Q: What does PET-OMat-S (machine-learned potential) give for Ti3SeS in Cmcm, orthorhombic?
A: The incompressibility is 47 GPa.

Task: estimate the GGA-PBEsol result for Rh6ZrSc in P4/mmm, tetragonal.
Answer: incompressibility 225 GPa

Task: estimate the GGA-PBEsol result for Zn2SrP2 in P-3m1, trigonal.
Answer: incompressibility 71 GPa

Task: estimate the r²SCAN result for zinc-blende SiGe in F-43m (at 1.5 GPa).
Answer: incompressibility 92 GPa

Q: What does GGA-PBEsol give for CaH2CdO2Cl2 in P3m1, trigonal?
A: The incompressibility is 44 GPa.

Task: estimate the PET-MAD-S 1.6 (machine-learned potential) result for SnRhRuTi in F-43m, cubic (remark: doubtful: the cell is unstable against strain in DFT).
Answer: incompressibility 184 GPa

Task: estimate the GGA-PBEsol result for KGaO2 (potassium metagallate) in I-42d, tetragonal.
Answer: incompressibility 66 GPa

Q: What does GGA-PBEsol give for Ti2AuC in P63/mmc?
A: The incompressibility is 176 GPa.

Q: What does PET-OMAD-S+D3(BJ) (machine-learned potential) give for Ga2AlNP2 in I-4m2?
A: The incompressibility is 109 GPa.

Q: What does GGA-PBEsol give for RhCo7Ta4 in P-1, triclinic?
A: The incompressibility is 260 GPa.

Q: What does r²SCAN give for Mg2Ca6O in Fm-3m, cubic?
A: The incompressibility is 30 GPa.

Q: What does PET-OMat-S (machine-learned potential) give for SrHfV2O8 in C2/m?
A: The incompressibility is 55 GPa.

Task: estimate the GGA-PBEsol result for ScInSSe in R3m.
Answer: incompressibility 45 GPa

Task: estimate the PET-OMat-S+D3(BJ) (machine-learned potential) result for ZnMg3KPAs2 in Pmm2, orthorhombic.
Answer: incompressibility 35 GPa

Q: What does GGA-PBEsol give for AlPt5Si in P4/mmm, tetragonal?
A: The incompressibility is 242 GPa.

Q: What does HISS give for Cu3PTe4 in P-43m?
A: The incompressibility is 57 GPa.

Task: estimate the MACE-MPA-0+D3(BJ) (machine-learned potential) result for Ca2NaAsO in P4/mmm, tetragonal.
Answer: incompressibility 64 GPa

Task: estimate the GGA-PBEsol result for SrSn2SbAs in C2/m.
Answer: incompressibility 43 GPa

Q: What does MACE-MPA-0+D3(BJ) (machine-learned potential) give for ScSrPO in Pmc21, orthorhombic?
A: The incompressibility is 65 GPa.

Q: What does PET-MAD-S 1.6 (machine-learned potential) give for CaMg2In2N4 in Cm?
A: The incompressibility is 102 GPa.

Q: What does GGA-PBEsol give for TlAuYLi in F-43m, cubic?
A: The incompressibility is 80 GPa.

Q: What does GGA-PBEsol give for RbLiCdS2 in I-4m2?
A: The incompressibility is 27 GPa.

Q: What does HSE give for K2Ca2SbBi in P4mm, tetragonal?
A: The incompressibility is 19 GPa.

Task: estimate the SevenNet-0+D3(BJ) (machine-learned potential) result for ThOHCl in R-3m.
Answer: incompressibility 46 GPa